pristine W(110), reaction Hf(MeCp)2Me(OMe) → Hf(MeCp)2(OMe)* + Me* (Hf(MeCp)2Me(OMe) = methoxo(methyl)bis(methylcyclopentadienyl)hafnium) at a full inhibitor layer of (dimethylamino)trimethylsilane (bound by SiMe3(NMe2) → SiC5H14N* + ½ H2; 2.0 per nm²), lateral cell area: 1.48 nm² by r²SCAN+rVV10 (remark: an unconfirmed saddle; the inhibitors move aside, over an unknown barrier) -> reacting Hf···C separation at the transition state 3.08 angstrom, reacting C···W separation at the transition state 2.67 angstrom